Simulation summary

Mg2SnSiAs4 in I-4; rev-vdW-DF2; hole effective mass (harmonic mean over directions): 0.182 m_0